Simulation summary

tetragonal P42/nmc ZrO2 with Er substituting 6.25% of the cation sites and charge-compensating vacancies on 1.56% of the O sites, epitaxially strained to the (111) plane of the polar phase at 0% biaxial strain, in its own lowest-energy orientation, single Zr30Er2O63 SQS by LDA (remark: the same calculation in r2SCAN+rVV10 missed its lab check) → energy relative to the polar orthorhombic Pca2_1 film -17.6 meV per formula unit